Simulation summary

When Pt2AlGaGe2 (platinum aluminum gallium germanide) (P-4m2) is calculated with MS-B86bl, the mixing enthalpy with respect to F-43m PtGaGe and F-43m PtAlGe is -0.871 meV per atom.